## zinc selenide, La replacing Zn, μ_i = μ_i(pure element) for every species
rev-vdW-DF2 with HSE06 band edges results
remark: not converged with the cell's size; not checked against measurements
formation energy ΔE_f with the Fermi level at the center of the bandgap: -1.35 eV
q minimizing the formation energy E_f(q) at E_F = E_g/2 above the VBM: 1 e

## non-crystalline In–Ga–Zn oxide with [In]:[Ga]:[Zn] = 4:2:3, O atom (neighbours Ga at 1.82 Å (which has 3 O), Zn at 1.93 Å (4 O), Zn at 1.93 Å (4 O); 2.76 Å from the defect) at an O vacancy (charge +1; the missing O was bonded to 1 In, 1 Ga and 1 Zn; nearest metals Ga at 1.7 Å, In at 2.3 Å, Zn at 2.4 Å, In at 2.9 Å and Zn at 3.2 Å)
HSE06 on r2SCAN geometries results
remark: not checked against measurements; a learned potential made the glass; it may ionize in a larger cell; this form is never the stable one in HSE06
¹⁷O isotropic hyperfine coupling constant: -66.6 MHz
¹⁷O hyperfine coupling A_xx (smallest-magnitude principal value): -57.1 MHz
¹⁷O hyperfine principal value (intermediate in magnitude): -57.6 MHz
largest-magnitude ¹⁷O A-tensor principal component: -85.2 MHz

## near-interface oxygen vacancy in a-Al₂O₃/a-InGa₃Zn₂O₈, a-InGa₃Zn₂O₈ side, 1.1 Å from interface 1, local coordination 2 Ga + 1 In, Fermi level at the valence band maximum of a-InGa₃Zn₂O₈, O₂ molecule reference
DFT (r2SCAN) results
remark: one site in one model; not checked against measurements
E_f (q = 0): 4.29 eV

## pristine Ru(0001), reaction [C6H17N2Si]* + Ru(tmm)(CO)3 → [C6H17N2Si]Ru(tmm)(CO)2* + CO (Ru(tmm)(CO)3 = tricarbonyl(trimethylenemethane)ruthenium) at a full inhibitor layer of bis(dimethylamino)dimethylsilane (bound by SiMe2(NMe2)2 → SiC6H17N2* + ½ H2; 1.9 per nm²), surface cell area 1.57 nm², p = 10 Pa
transition-state theory on optB88-vdW//r2SCAN+rVV10 results
remark: not checked against measurements; an unconfirmed saddle; with estimated vibrations
base-10 logarithm of the unimolecular rate constant from the adsorbed state in s⁻¹ at 250 °C: -4.9

## second transition state in the aqueous cleavage of the Si-O bond of Si(CH3)(OH)2-OSiH3 (a cluster model of a low-k organosilicate) by F⁻, 3 further explicit waters, etchant at 1 mol/L, associative path; at this point: Si-O breaks
B3LYP-D4/C-PCM results
r(Si–O_leaving): 2.293 Å
unsigned wavenumber of the imaginary mode: 166 cm-1

## CH₃CH₂CH₃* → CH₃CH₂CH₂* + H* on Al/Ir-terminated IrAl(110)
harmonic transition-state theory on rev-vdW-DF2 results
remark: this method missed its lab check on barriers
log10 k_fwd (s⁻¹) at 200 °C: 5.7
log10 k_fwd (s⁻¹) at 300 °C: 6.8
log10 k_fwd (s⁻¹) at 400 °C: 7.6
log10 k_b (s⁻¹ per site, unit coverages) at 300 °C: 6.2
reactive sticking coefficient at 300 °C (log10): -5.4

## fragmentation of adsorbed Ti(CH₃)Cl into TiCl and CH₃ adspecies on Al-terminated Al₃Ti(110)
harmonic transition-state theory on optB88-vdW//rev-vdW-DF2 results
remark: the same calculation in rev-vdW-DF2 missed its lab check on barriers
log10 k_fwd (s⁻¹) at 200 °C: 4.6
log10 k_fwd (s⁻¹) at 300 °C: 6.2
log10 k_fwd (s⁻¹) at 400 °C: 7.3
log10 k_b (s⁻¹ per site, unit coverages) at 300 °C: 9.3

## gaseous GeH2(SMe2), name: (dimethyl sulfide)dihydridogermanium
ωB97X-D3(BJ) results
zero-point energy E_ZP: 2.511 eV

## stack of α-In2Se3 (fourfold side down), α-In2Se3 (fourfold side up) and α-In2Se3 (fourfold side down) (bottom to top) in AbBcA BcAaB AbBcA stacking, stacking order: bottom → top, anions: uppercase
HSE06 on r2SCAN+rVV10 geometries results
remark: not checked against measurements
VBM vs. upper vacuum level (at 0.33 of Γ→M): -6.906 eV
fraction of the VBM probability density in layer 1 from the bottom: 50 %
fraction of the VBM probability density in layer 2 from the bottom: 50 %
fraction of the VBM probability density in layer 3 from the bottom: 0.00 %
vacuum-aligned CBM at the Gamma point (top-side vacuum reference): -5.702 eV
fraction of the CBM probability density in layer 1 from the bottom: 14 %

## fluorine-doped silicate glass (SiOF) with 7 at% F (Si₃₆F₈O₆₈ supercell), one H2O molecule, at the bottleneck of one cell, in a ring of 10 Si and 10 O atoms, centered 2.37 Å from the nearest atom of the unperturbed glass, shortest contact H–F 1.80 Å
r2SCAN+rVV10 results
remark: the glass is a bond-switching model
distance covered in the barrier-crossing hop: 3.3 Å
net displacement of the most displaced host atom in the barrier-crossing event: 0.3 Å
single-jump E_a from the less stable side (coarser settings): 0.17 eV
single-jump E_a from the more stable side (coarser settings): 0.20 eV

## Ir(CH₂CHCH₂)(CO)₃ on H/Ir(211) at an H precoverage of 5.5 atoms/nm², lateral cell area: 1.82 nm²
optB88-vdW//rev-vdW-DF2 results
remark: the same calculation in rev-vdW-DF2 missed its lab check on clean surfaces; an adsorbed state may be short-lived; only a state on top of the layer, and a chemisorbed one may have been missed; it may split as it lands
adsorption energy (negative values indicate binding): -0.67 eV

## non-crystalline In–Ga–Zn oxide with [In]:[Ga]:[Zn] = 2:1:2, Ga atom (neighbours O at 1.81, 1.85, 1.90 and 1.93 Å; nearest metal Zn at 3.09 Å; 4.44 Å from the defect) at an O vacancy (charge +1; the missing O was bonded to 2 Ga and 1 Zn; nearest metals Ga at 1.6 Å, Zn at 2.2 Å, Ga at 2.7 Å, Zn at 2.9 Å and Ga at 3.4 Å)
DFT (r2SCAN) results
remark: not checked against measurements; a learned potential made the glass; this method's Ga and In couplings were 30 to 70% too small in two measured radicals; the isotropic part lacks core polarization; this form is never the stable one in HSE06
isotropic average Tr(A)/3 of the ⁶⁹Ga hyperfine tensor: 88.3 MHz
⁶⁹Ga principal HFCC (smallest in magnitude): 84.7 MHz
intermediate-magnitude principal value of the ⁶⁹Ga hyperfine tensor: 85.6 MHz
principal ⁶⁹Ga hyperfine coupling constant of largest magnitude: 94.6 MHz

## amorphous InGaZnO4, O atom (bonded to 1 In, 1 Ga and 2 Zn; 3.84 Å from the defect) at an O vacancy (charge 0; the missing O was bonded to 2 Ga and 1 Zn; nearest metals In at 2.1 Å, Zn at 2.1 Å, Ga at 2.2 Å, Ga at 2.9 Å and In at 3.2 Å)
LAK on r2SCAN geometries results
remark: such values missed their lab check; a learned potential made the glass
¹⁷O quadrupole coupling C_Q (eQV_zz/h): 1.31 MHz

## sublimation 1/8 Li8(OtBu)8(s) → LiC4H9O(g), I4̄ phase, molecular solid, 1 formula unit in each primitive cell
PBE0-D4//rev-vdW-DF2 results
remark: the same calculation in rev-vdW-DF2 missed its lab check on differences between like compounds; the crystal's structure is less sure, from a coarse mesh
electronic energy change on sublimation (no vibrational terms): 213.4 kJ mol⁻¹
sublimation enthalpy ΔH_sub at 298 K: 208.5 kJ mol⁻¹

## isolated neutral He–N atom pair, pair energy minus the sum of the isolated-atom energies, lowest state found
scalar-relativistic MP2 results
remark: not checked against measurements
V(r = 0.6 Å): 21.76 eV
V(r = 0.7 Å): 12.40 eV
V(r = 0.8 Å): 7.956 eV
V(r = 0.9 Å): 5.848 eV
V(r = 1 Å): 4.825 eV
V(r = 1.1 Å): 4.289 eV

## non-crystalline In–Ga–Zn oxide with [In]:[Ga]:[Zn] = 2:2:1, O atom (bonded to 2 In, 1 Ga and 1 Zn at 1.89 to 2.30 Å), undefected host, quenched structure no. 5
DFT (r2SCAN) results
remark: such values missed their lab check; a learned potential made the glass; the sign means little, as η is near 1
¹⁷O quadrupole coupling C_Q (eQV_zz/h): 2.35 MHz
electric field gradient asymmetry parameter: 0.91

## amorphous In-Ga mixed oxide with a molar In-to-Ga ratio of 1:1, O atom (bonded to 1 In and 2 Ga; 3.46 Å from the defect) at an O vacancy holding one H (charge +1; as H on metal; the missing O was bonded to 4 In; nearest metals In at 2.2 Å, In at 2.3 Å, In at 2.4 Å, In at 2.5 Å and In at 3.7 Å)
DFT (r2SCAN) results
remark: such values missed their lab check; a learned potential made the glass
¹⁷O quadrupole coupling C_Q (eQV_zz/h): 4.90 MHz
electric field gradient asymmetry parameter: 0.36

## gas-phase reaction RuOF4 → RuOF3 + F
PBE0-D3(BJ) results
remark: not checked against measurements
molar reaction enthalpy at 298 K: 279.0 kJ mol⁻¹
ΔS_rxn (298 K, 1 bar): 171 J/(mol K)

## SiMe4 adsorbed on hydroxylated monoclinic HfO2(-111), with 2.3 terminal OH, 2.3 bridging OH and 2.3 H2O per nm², 0.76 intact molecules per nm²
HSE06-D3//r2SCAN+rVV10 results
remark: not checked against measurements
E_ads (negative for stable adsorption): -0.63 eV

## amorphous SiO₂ with 4.1 OH/nm², reaction O-H* + Ru(dmpd)2 → O-Ru(dmpd)* + Hdmpd (Ru(dmpd)2 = bis(2,4-dimethylpentadienyl)ruthenium) at a full inhibitor layer of bis(dimethylamino)dimethylsilane (bound by SiMe2(NMe2)2 + H* → SiC4H12N* + C2H7N; 2.1 per nm²), slab cell with a surface area of 1.45 nm²
HSE06-D3(BJ)//r2SCAN+rVV10 results
remark: not checked against measurements; one patch of a glass that a learned potential made; the slab has a lower form
reaction energy before product desorption, relative to the separated reactants: 0.89 eV

## reaction Al(CH3)3* → Al(CH3)2* + CH3* on Al-terminated θ-CuAl2(001) precovered with 15.7 Al per nm², lateral cell area: 1.46 nm²
r2SCAN+rVV10//rev-vdW-DF2 results
remark: this method puts whole depositions too far uphill; the surface itself rearranges; an adsorbed state may be short-lived
ΔE_rxn (species adsorbed separately): -0.26 eV

## gaseous RhMe(CO), name: carbonyl(methyl)rhodium
ωB97X-D3(BJ) results
min. Rh-C distance (centre to ligand): 1.783 Å
maximum Rh–C distance (central atom to ligand): 1.976 Å
C–Rh–C valence angle: 91 degrees

## non-crystalline In–Ga–Zn oxide with [In]:[Ga]:[Zn] = 3:1:1, Ga atom (bonded to 4 O; 2.91 Å from the defect) at interstitial H (charge -1; as a hydroxyl; nearest metals Ga at 2.3 Å, In at 2.5 Å, In at 2.5 Å, In at 2.8 Å and Ga at 2.9 Å)
DFT (r2SCAN) results
remark: such values missed their lab check; a learned potential made the glass; it may ionize in a larger cell; metals trap two of the electrons, and in HSE06 such forms are almost never as stable as charge +1; includes a lasting rearrangement of the glass; the sign means little, as η is near 1
NQCC C_Q for Ga-71: -15.3 MHz
electric field gradient asymmetry parameter: 0.97

## gaseous SiCl4, name: silicon tetrachloride
CCSD(T)//ωB97X-D3(BJ) results
remark: not checked against measurements
vertical electron detachment energy of the anion: 2.76 eV